Relaxed structures from a DFT study of the etch step (*Ge)Ge(OH)3 + H2O(g) → *GeH + Ge(OH)4(g) (H2O breaking the last Ge-Ge back bond; once the site has reacted with 2 H2O) on Ge(100)-(2×1), with one H on each dimer atom

They can include metastable forms, forms that only their symmetry keeps from distorting, and reference structures, such as a clean host or a free molecule. Many lattices were held, and may come from another functional. Learned potentials proposed many of the starting structures, and made any amorphous part.

A slab (55 Ge and 26 H atoms), relaxed in r2SCAN+rVV10 with the first 32 atoms held:
81
Lattice="11.3135 0 0 0 11.3135 0 0 0 27.5" pbc="T T F"
H 3.677 0.848 6.007
H 9.331 0.846 6
H 4.808 1.98 6.007
H 10.467 1.982 6
H 0.846 3.674 6
H 6.505 3.677 6.007
H 1.982 4.811 6
H 7.637 4.808 6.007
H 3.674 6.503 6
H 9.334 6.505 6.007
H 4.811 7.639 6
H 10.465 7.637 6.007
H 0.848 9.334 6.007
H 6.503 9.331 6
H 1.98 10.465 6.007
H 7.639 10.467 6
Ge 2.828 0 6.937
Ge 8.485 0 6.937
Ge 0 2.828 6.937
Ge 5.657 2.828 6.937
Ge 2.828 5.657 6.937
Ge 8.485 5.657 6.937
Ge 0 8.485 6.937
Ge 5.657 8.485 6.937
Ge 1.414 1.414 8.352
Ge 7.071 1.414 8.352
Ge 4.243 4.243 8.352
Ge 9.899 4.243 8.352
Ge 1.414 7.071 8.352
Ge 7.071 7.071 8.352
Ge 4.243 9.899 8.352
Ge 9.899 9.899 8.352
Ge 11.29 0.024 9.76
Ge 2.823 2.847 9.766
Ge 8.508 2.806 9.768
Ge 0.005 5.639 9.76
Ge 5.631 5.683 9.762
Ge 2.856 8.457 9.761
Ge 8.472 8.49 9.764
Ge 5.672 11.309 9.764
Ge 4.272 1.445 11.138
Ge 7.067 4.248 11.095
Ge 9.879 7.045 11.129
Ge 1.416 9.896 11.078
Ge 1.408 4.242 11.221
Ge 7.073 9.901 11.223
Ge 9.902 1.416 11.266
Ge 4.247 7.071 11.268
Ge 2.829 0.001 12.448
Ge 5.694 2.874 12.53
Ge 8.45 5.625 12.519
Ge 0.001 8.486 12.451
Ge 0.021 2.839 12.704
Ge 2.795 5.647 12.693
Ge 5.67 8.517 12.696
Ge 8.476 11.293 12.699
Ge 1.481 1.311 14.007
Ge 7.016 1.461 14.029
Ge 4.203 4.123 14.01
Ge 9.851 4.305 14.03
Ge 1.332 7.149 14.003
Ge 7.191 7.099 14.009
Ge 9.997 9.829 14.006
Ge 4.166 9.984 14.003
H 5.031 4.964 14.996
H 6.352 6.232 14.973
Ge 5.126 0.519 15.285
Ge 3.322 2.251 15.285
Ge 10.796 6.193 15.286
Ge 9.055 7.99 15.286
Ge 2.309 9.005 15.268
Ge 0.537 10.772 15.274
Ge 8.446 2.87 15.409
H 9.357 1.966 16.267
H 7.595 3.715 16.383
H 5.491 0.125 16.737
H 2.942 2.64 16.73
H 11.189 5.822 16.735
H 8.662 8.373 16.73
H 2.691 8.617 16.714
H 0.153 11.159 16.722
